Calculated properties

HSE gives KSbP2O8 (#148) a computed width of the largest electronic gap close to EF of 5.162 eV and a computed gap between the highest occupied and lowest unoccupied levels of 5.162 eV.